DFT results

Crystal & Space group & Functional & Result \\
\hline
HgTl2SnBr4 & C2/m & DFT-PBEsol & average distance between Tl and its 8 nearest neighbours 3.317 Å \\
KTlPbI4 & Cm & DFT-HSE06 & average distance between Tl and its 8 nearest neighbours 3.681 Å; average distance between K and its 8 nearest neighbours 3.700 Å \\
Ta3Mn3Ir3AlTl2 & Imm2 & DFT-r2SCAN & average distance between Tl and its 8 nearest neighbours 2.752 Å \\